Computed values

compound, symmetry, functional, unscreened intraband plasma energy [eV], "minimum principal-axis bare plasma energy ħω_p,min [eV]", energy of the lowest plasmon mode [eV], percentage of solar radiation absorbed by an opaque slab [%], visible transmittance T_vis at a film thickness of 10 nm [%], spectral width of the hyperbolic regime [eV]
Y₄PdSn₃, Pmm2, DFT-r2SCAN, 2.69, 1.72, 13.22, 50, 36, 0.00